DFT results

## Y$_5$SbTe$_4$ [I4/mmm]
r2SCAN meta-GGA results
rms Fermi velocity: 5.96 10⁵ m/s
ω$_p$ (E ∥ a): 4.37 eV
plasma frequency ω$_p$ along b: 4.37 eV
plasma energy along the c direction: 1.82 eV

## KNiAlF6 [Imma]
r2SCAN+U results
E$_{form}$: -3.2 eV/atom

## CaCu3Sn4O12 [Im-3], gap: HSE06, wavelength: 289, period: 117, width: 35, height: 175
r2SCAN+U with the gap of HSE06, with independent particles results
refractive index n of the film at 289 nm: 2.54
film extinction coefficient at 289 nm: 0.41

## K$_2$MnF$_6$ [Fm$\bar{3}$m]
r2SCAN meta-GGA results
average volume per atom: 15 Å3/atom

## Hf1 O6 Rh1 Sr2 (001) surface [P21/c]
r2SCAN meta-GGA results
surface energy σ: 1.3 J m-2

## Ba$_2$LaPt [P4/nmm]
r2SCAN meta-GGA results
crystallographic density D$_x$: 5.49 g/cc
E$_{hull}$ (compound itself excluded from the hull): 4 meV/atom
cohesive energy: 4.05 eV/atom
N(E$_F$): 0.55 per eV per atom

## NbWB$_2$ [Amm2]
r2SCAN meta-GGA results
average interband ε$_2$ from 800 to 2500 nm: 33.8
volume-normalized absorption cross-section of a small spherical particle in water, averaged over λ = 700–1350 nm: 4.8 μm² per μm³
volume-normalized absorption cross-section of a small spherical particle in water, averaged over λ = 400–700 nm: 14.8 μm² per μm³

## ZrMo$_2$B$_2$ [P4/mbm]
r2SCAN meta-GGA results
E$_{form}$: -0.4 eV/atom

## BaY2MgO5 [Immm]
HSE06 hybrid DFT results
net magnetization: 0.0 μB/atom

## GeS$_2$ [I$\bar{4}$2d]
r2SCAN meta-GGA results
rigidity modulus: 16 GPa
Young's modulus: 40 GPa
experiment: GeS2 (amorphous): shear modulus = 8.9 GPa, Young's modulus = 20 GPa

## La$_4$Ni$_2$InB$_6$ [R$\bar{3}$m]
GGA-PBEsol results
average volume per atom: 15 Å3/atom

## CuHg2InSe4 [Cm], temperature: 300
Boltzmann equation in PET-MAD, on a structure that the potential relaxed and DFT didn't results
fractional contribution of the wave-like channel to κ$_{ph}$ at T = 300 K from the BTE using a machine-learning potential (MLP): 15.57 %
four-phonon scattering fraction for heat-carrying phonons at 300 K (BTE, MLIP): 28.4 %
cutoff MFP giving half of the total lattice thermal conductivity at 300 K by the BTE with a machine-learned force field: 6.0 nm
κ$_L$ along a at 300 K (MLIP, BTE): 0.51 W/mK
lattice thermal conductivity κ$_b$ at 300 K from BTE calculations with an ML potential: 0.79 W/mK
MLIP-based BTE lattice thermal conductivity along c at 300 K: 0.61 W/mK

## Ba$_3$La$_4$O$_9$ [R3]
PBE0 results
E$_{form}$: -3.2 eV/atom

## BeZnSi$_2$P$_4$ [I$\bar{4}$]
r2SCAN+rVV10 results
E$_{form}$: -0.4 eV/atom

## LaGaTeO$_6$ [P312]
r2SCAN meta-GGA results
E$_{form}$: -2.2 eV/atom

## chalcopyrite CuAlS2 [I-42d]
r2SCAN+rVV10 results
orientation-averaged dn/dp: 3.11 10⁻³ per GPa
maximum stress-optic coefficient: 20.5 per TPa
highest AO figure of merit for longitudinal acoustic waves: 2.44 10⁻¹⁵ s³/kg
highest value of the Brillouin figure n⁷p²/(ρv): 215.4 10⁻⁹ m² s/kg

## quadruple perovskite SrCu$_3$Ru$_4$O$_{12}$
r2SCAN meta-GGA results
principal plasma energy ratio ħω_p,mid/ħω_p,max: 1
fraction of incident solar radiation absorbed by a flat surface: 65 %
visible light transmittance of a film 10 nm thick: 56 %
−Re(ε)/Im(ε) at a wavelength of 633 nm: 0.00
optical reflectivity at a wavelength of 633 nm: 27 %
reflectance difference between polarizations at 633 nm: 0 points

## Nb$_3$In(1 1 1) [Pm$\bar{3}$n]
r2SCAN meta-GGA results
work function φ: 3.9 eV

## MgCd$_3$S$_4$ [P$\bar{4}$3m]
r2SCAN+rVV10 results
largest eigenvalue of κ$_{lat}$ (r2SCAN, phonon BTE, T = 300 K): 7.79 W/mK

## BaCrTeO6 [C2], (10-1) surface
r2SCAN meta-GGA results
surface energy σ: 0.6 J m-2

## InAsSe [C2/m]
r2SCAN+rVV10 results
average volume per atom: 27 Å3/atom

## orthorhombic WB(1 3 0)
r2SCAN+rVV10 results
surface energy σ: 2.9 J m-2

## (CH$_3$NH$_3$)$_2$CdBr$_4$ [Cmce]
the Bethe-Salpeter equation (on r2SCAN's bands) results
BSE binding energy of the lowest singlet exciton: 0.823 eV
energy of the lowest singlet exciton relative to the lowest triplet: 355.0 meV
oscillator strength f of the lowest-energy bright exciton, maximized over light polarization: 1.65 per nm³
total oscillator strength f$_{tot}$ of the first bright exciton: 0.55 per nm³
offset above S$_1$ of the lowest singlet exciton that is not optically dark: 143 meV
energy offset ΔE of the lowest optically bright exciton from the lowest singlet state: 143 meV

## Nb4CN3 [R-3m]
r2SCAN, with independent particles results
film extinction coefficient at 248 nm: 1.64
refractive index n of the film at 248 nm: 2.69

## La3FeO6 [Cmc21]
r2SCAN, with HSE06's ε∞ results
frequency of the highest optical mode at the Γ point (LO–TO splitting included): 641 cm^-1

## SiPN3 [P21]
r2SCAN meta-GGA results
r2SCAN-BTE κ$_l$ ∥ a at 300 K: 112.62 W/mK
BTE-calculated b-direction phonon thermal conductivity κ$_{ph}$ at 300 K in r2SCAN: 118.31 W/mK
c-axis lattice thermal conductivity at 300 K from the Boltzmann transport equation with r2SCAN: 109.97 W/mK
phonon mean free path at which the normalized cumulative κ$_L$ reaches 0.5 (BTE with r2SCAN, T = 300 K): 276.2 nm
average LTC at 300 K excluding isotope scattering, from r2SCAN Boltzmann transport calculations: 113.42 W/mK
Γ$_{4ph}$/Γ$_{total}$ of heat-carrying phonons at 300 K (r2SCAN, BTE): 4.4 %

## ZrSnSe$_4$ [Imm2]
HSE06 hybrid DFT results
calculated smallest valence-to-conduction band separation at the same k-point: 1.28 eV

## Sr$_2$Ni [C2/m]
r2SCAN+rVV10 results
remark: the magnetic order is undecided
max. atomic moment: 0.37 Bohr magnetons
spontaneous magnetization: 0.00 T
magnitude of the spin polarization at the Fermi level: 0.00 %
energy by which FM order is favored over the best competing order: -1 meV per magnetic atom

## BiCuMg$_{30}$O$_{32}$ [P4/mmm]
HSE06 hybrid DFT results
E$_{form}$: -2.6 eV/atom

## Ti$_5$Ni$_3$ [P4/mmm]
r2SCAN meta-GGA results
E$_{form}$: -0.3 eV/atom

## GaAlO$_3$ [Pna2$_1$]
r2SCAN meta-GGA results
optical dielectric constant: 3.43

## BiGa$_2$S$_4$ [P4/nnc]
phonons at Γ and the response to a field (r2SCAN) results
ε$_s$ (AMSET input): 14.6
effective phonon energy for polar optical scattering: 28 meV